| Formula | Space group | Functional | Result |
|---|---|---|---|
| Fe2YSi2B | P4/mmm | r2SCAN with spin–orbit coupling | anisotropy constant K -0.15 MJ/m³; magneto-crystalline anisotropy energy E_MCA -0.038 meV per magnetic atom |
| Ga4Co3 | R-3m | r2SCAN with spin–orbit coupling | anisotropy constant K 0.53 MJ/m³; magneto-crystalline anisotropy energy E_MCA 0.099 meV per magnetic atom |
| TiNi3S4 | P-43m | r2SCAN with spin–orbit coupling | anisotropy constant K 0.18 MJ/m³; magneto-crystalline anisotropy energy E_MCA 0.057 meV per magnetic atom |
| Fe9NbTi2 | R-3m | r2SCAN with spin–orbit coupling | anisotropy constant K 0.21 MJ/m³; magneto-crystalline anisotropy energy E_MCA 0.023 meV per magnetic atom; anisotropy field 0.41 T; magnetic hardness parameter √(K/(μ₀M_s²)) 0.39; theoretical limit of the magnetic energy product (BH)_max 293 kJ/m³ |
| Al2Cu4MnMg | P4/mmm | r2SCAN with spin–orbit coupling | anisotropy constant K -0.033 MJ/m³; magneto-crystalline anisotropy energy E_MCA -0.022 meV per magnetic atom |
| NiCoTiSi | F-43m | r2SCAN with spin–orbit coupling | anisotropy constant K -0.48 MJ/m³; magneto-crystalline anisotropy energy E_MCA -0.14 meV per magnetic atom |
| Mn2Ca2N3 | C2/m | r2SCAN with spin–orbit coupling | anisotropy constant K 0.073 MJ/m³; magneto-crystalline anisotropy energy E_MCA 0.021 meV per magnetic atom |
| InCo | P6/mmm | r2SCAN with spin–orbit coupling | anisotropy constant K -0.25 MJ/m³; magneto-crystalline anisotropy energy E_MCA -0.055 meV per magnetic atom |
| AlMn2Si | Pmmm | r2SCAN with spin–orbit coupling | anisotropy constant K 0.21 MJ/m³; magneto-crystalline anisotropy energy E_MCA 0.033 meV per magnetic atom |
| Na2MnC2O6 | R-3 | r2SCAN with spin–orbit coupling | anisotropy constant K 0.0023 MJ/m³; magneto-crystalline anisotropy energy E_MCA 0.0017 meV per magnetic atom |
| Zn2Co3V | Cmmm | r2SCAN with spin–orbit coupling | anisotropy constant K 0.030 MJ/m³; magneto-crystalline anisotropy energy E_MCA 0.0043 meV per magnetic atom |
| Ni4MnGe | C2/m | r2SCAN with spin–orbit coupling | anisotropy constant K 0.31 MJ/m³; magneto-crystalline anisotropy energy E_MCA 0.13 meV per magnetic atom |
| C4H12F3FeN2O4S | P-1 | r2SCAN with spin–orbit coupling | anisotropy constant K 0.039 MJ/m³; magneto-crystalline anisotropy energy E_MCA 0.055 meV per magnetic atom |
| VCaRb2F6 | Fm-3m | r2SCAN with spin–orbit coupling | anisotropy constant K -0.0098 MJ/m³; magneto-crystalline anisotropy energy E_MCA -0.0098 meV per magnetic atom |
| Ir2Rh5Co | I4/mmm | r2SCAN with spin–orbit coupling | anisotropy constant K 0.18 MJ/m³; magneto-crystalline anisotropy energy E_MCA 0.12 meV per magnetic atom |
| ZnCu2Fe | P4mm | r2SCAN with spin–orbit coupling | anisotropy constant K 0.44 MJ/m³; magneto-crystalline anisotropy energy E_MCA 0.13 meV per magnetic atom; anisotropy field 1.7 T; magnetic hardness parameter √(K/(μ₀M_s²)) 1.15; theoretical limit of the magnetic energy product (BH)_max 83 kJ/m³ |
| IrNi3 | Pmm2 | r2SCAN with spin–orbit coupling | anisotropy constant K 0.47 MJ/m³; magneto-crystalline anisotropy energy E_MCA 0.034 meV per magnetic atom |
| Mn3Ni3S8 | R-3m | r2SCAN with spin–orbit coupling | anisotropy constant K 0.079 MJ/m³; magneto-crystalline anisotropy energy E_MCA 0.018 meV per magnetic atom; anisotropy field 0.54 T; magnetic hardness parameter √(K/(μ₀M_s²)) 0.86; theoretical limit of the magnetic energy product (BH)_max 27 kJ/m³ |
| VLiNa2Cl6 | R3 | r2SCAN with spin–orbit coupling | anisotropy constant K -0.12 MJ/m³; magneto-crystalline anisotropy energy E_MCA -0.17 meV per magnetic atom |
| AuPt9Cr2 | P4/mmm | r2SCAN with spin–orbit coupling | anisotropy constant K -1.68 MJ/m³; magneto-crystalline anisotropy energy E_MCA -0.95 meV per magnetic atom |
| MnFeAl4 | P4/mmm | r2SCAN with spin–orbit coupling | anisotropy constant K -0.47 MJ/m³; magneto-crystalline anisotropy energy E_MCA -0.12 meV per magnetic atom |
| CuFeP | P4/nmm | r2SCAN with spin–orbit coupling | anisotropy constant K 0.25 MJ/m³; magneto-crystalline anisotropy energy E_MCA 0.057 meV per magnetic atom |
| SnCoSc | P4/nmm | r2SCAN with spin–orbit coupling | anisotropy constant K 0.054 MJ/m³; magneto-crystalline anisotropy energy E_MCA 0.019 meV per magnetic atom |
| Mn2LuGe2 | I4/mmm | r2SCAN with spin–orbit coupling | anisotropy constant K 0.47 MJ/m³; magneto-crystalline anisotropy energy E_MCA 0.13 meV per magnetic atom |